Computed values

rev-vdW-DF2 run on reaction Ir(EtCp)(cod)(g) + SiHCl3(g) + 7/2 H2(g) → IrSi(s) + cyclo[C(CHCH3)CHCHCHCH](g) + 2 C2H4(g) + C2H2(g) + 2 CH4(g) + 3 HCl(g), cod: 1,5-cyclooctadiene (remark: this method missed its lab check, putting depositions too far uphill) finished: electronic reaction energy = 2.99 eV, reaction free energy with each gas at 1 bar (200 °C) = -0.25 eV, reaction free energy with each gas at 1 bar (300 °C) = -0.93 eV, reaction free energy with each gas at 1 bar (400 °C) = -1.60 eV
scalar-relativistic r2SCAN run on an isolated pair of neutral Te and La atoms, lowest electronic state found, the interaction energy over the bare nuclei's repulsion (remark: not checked against measurements) finished: screening function (0.8 Å apart) = 0.0147, screening function (0.9 Å apart) = 0.0106, screening function (1 Å apart) = 0.00768, screening function (1.1 Å apart) = 0.00570
ωB97M-V/SMD//B3LYP-D4 with 12 explicit outer waters run on Fe(C6H5O)(H2O)5²⁺ (aq), octahedral, sextet, ligand bound by 1 phenolic O; ligand, in any protonation state: phenolate (remark: a ligand is largely a radical, so the oxidation state is only formal) finished: total intrinsic atomic orbital charge on the outer waters = 0.66 e
r2SCAN meta-GGA run on N at the Σ13 (431)[-111] symmetric tilt grain boundary in fcc Cu, one solute atom per 0.98 nm² (remark: only its sign was checked against measurements) finished: Rice-Wang change in the work of separation per solute atom (negative if embrittling) (solute left where the cleavage finds it) = -0.14 eV, change in the work of separation per area (solute left where the cleavage finds it) = -0.02 J/m²
DD-PBE0 on HSE06 geometries run on 4H-SiC, complex of an interstitial H atom and an interstitial O atom, 4H polytype, charge 0, spin 1/2, about C1 symmetry, nucleus: C with 4 Si at 1.87 to 1.90 Å, 4.57 Å from the atom with the most spin (remark: this charge is never the stable one) finished: isotropic ¹³C hyperfine coupling a = 23.2 MHz, axial ¹³C hyperfine coupling b (A∥ = a + 2b) = 1.16 MHz, net spin on the atom (in its Voronoi cell) = 0.014 electrons
HSE06 + transition-state theory with a kT/h prefactor run on a Si dangling bond (backed by three O) near the interface of SiO2 on Si(001) (model 2), 2.6 Å into the amorphous SiO2 from interface 1, total charge 0, reaction: among the atoms of Si• + HCl, a step that breaks H-Cl and Si-H and forms Si-H and Si-Cl (remark: one path at one site in one model; a more direct path may be much lower; the dangling bond's spin starts on another atom; not checked against measurements) finished: log10 of the zero-point-corrected forward rate per second (at 125 °C) = -2.5, log10 of the zero-point-corrected forward rate per second (at 400 °C) = 4.0, log10 of the zero-point-corrected reverse rate per second (at 125 °C) = 1.2, log10 of the zero-point-corrected reverse rate per second (at 400 °C) = 6.2
GGA-PBEsol run on orthorhombic Al2Ti in No. 65, V_AlV_Ti, with the a axis shorter than b (remark: the same calculation in r2SCAN missed its lab check on diffusion in compounds) finished: effective formation energy (stoichiometric crystal at 300 °C) = 3.04 eV
scalar-relativistic MP2 run on isolated neutral Co–Rb atom pair, lowest electronic state found, head-on collision, by centre-of-mass energy (remark: not checked against measurements; far from CCSD(T), as second order isn't enough) finished: distance of closest approach (at 1 eV) = 1.837 Å, distance of closest approach (at 3 eV) = 1.685 Å, distance of closest approach (at 10 eV) = 1.426 Å, distance of closest approach (at 30 eV) = 1.241 Å
HSE06 on r2SCAN geometries run on amorphous InGaZnO4 quenched at 270 K/ps, O atom (bonded to 1 In and 2 Ga; 3.45 Å from the defect) at interstitial H (charge +1; as a hydroxyl; nearest metals Zn at 2.6 Å, In at 2.6 Å, In at 2.7 Å, Ga at 3.4 Å and Ga at 3.4 Å) (remark: such values missed their lab check; a learned potential made the glass) finished: quadrupole coupling C_Q of ¹⁷O = 5.17 MHz
transition-state theory on rev-vdW-DF2//r2SCAN+rVV10 run on W(110) (clean surface), reaction Hf(MeCp)2Me(OMe) → C14H19HfO* + H* (by C-H scission; Hf(MeCp)2Me(OMe) = methoxo(methyl)bis(methylcyclopentadienyl)hafnium) at a full inhibitor layer of butanethiol (bound by BuSH → C4H9* + S* + ½ H2; 2.7 per nm²), 1.48 nm² cell, gas at 10 Pa (remark: not checked against measurements; assumes that the H is carried off; with estimated vibrations) finished: log10 of the net rate per site in s⁻¹, ignoring competing reactions (150 °C) = -8.6, log10 of the net rate per site in s⁻¹, ignoring competing reactions (250 °C) = -7.8, log10 of the net rate per site in s⁻¹, ignoring competing reactions (350 °C) = -7.2
TASK run on an O vacancy near the interface of amorphous Al2O3 on amorphous In3GaZn2O8, 3.2 Å into the amorphous Al2O3 from interface 2, at a site bonded to 3 Al (remark: one site in one model; one charge is only metastable; the same calculation in HSE06 missed its lab check) finished: transition level above valence band of amorphous In3GaZn2O8 (+1/0) = 2.31 eV
LDA on r2SCAN+rVV10 geometries run on La_Zr at the 180° domain wall on (100) in polar orthorhombic ZrO2 (space group Pca2_1), with the tetragonal pattern kept and the polar layers in register, charge -1, defect at (0, 0, 0) of the non-polar parent's cell, one defect per 51 Å² of wall (remark: not checked against measurements; the wall slides freely from some places; the fixed cell favours places midway through a step; uncorrected for its images' field, which can attract the wall) finished: binding energy to the wall (positive if they attract) = 0.137 eV